Simulation summary

Calculations on an In atom (bonded to 6 O at 2.09 to 2.60 Å) in amorphous InGaZnO4 (defect-free, quenched sample 2) with HSE06 on r2SCAN geometries (remark: such values missed their lab check, which had only other elements; a learned potential made the glass) yield a nuclear quadrupole interaction constant C_Q(¹¹⁵In) of 133 MHz.